Within TASK, an O vacancy with added N near the interface of HfO2/SiO2 on Si(001) (0.1 Å into the amorphous SiO2 from interface 1, the upper (001) face of Si against SiO2) (remark: one site in one model; the same calculation in HSE06 missed its lab check) is found to have a transition level above valence band of Si (+1/0) of 0.08 eV.

an O vacancy with added F near the SiO2/Si(001) interface (model 3) (0.4 Å into the amorphous SiO2 from interface 1) was studied in DFT (r2SCAN) (remark: one site in one model; the passivant doesn't stay bonded at the defect; its rebonding leaves an atom further out short of a bond; its depth differs with its charge; the same calculation in HSE06 missed its lab check), where its transition level above valence band of Si (+1/0) equals 0.13 eV.